DFT results

PBE run on Ge1 Si1 W1, (100)-oriented slab, thickness ~8 Å, Pt replacing the outermost Ge atoms finished: work function φ = 4.83 eV
PBEsol run on C1 N2 Ti3 (101̄0) surface (space group P3̄m1, No. 164), 10.5 Å slab finished: work function φ = 3.54 eV
PBE run on C1 N2 Ti1 W2 (112̄0) surface (space group P6̄m2, No. 187), 8.6 Å slab finished: work function φ = 4.41 eV
PBEsol run on Fe2CoNi (space group I-4m2), (100) surface, 6.9 Å film finished: work function φ = 4.60 eV
LDA run on Pt2 Si2 Th1 (100) surface (space group P4/nmm, No. 129), 6.4 Å slab finished: work function φ = 4.39 eV
PBEsol run on Nb1 P1 (110) surface (space group I4₁md, No. 109), 4.7 Å slab finished: work function φ = 4.70 eV
r2SCAN run on Co3 Se4, (001)-oriented slab, ~11 Å thick (remark: doubtful) finished: work function φ = 5.09 eV
PBE run on Nb1 W1, (100)-oriented slab, ~10 Å thick finished: work function φ = 3.77 eV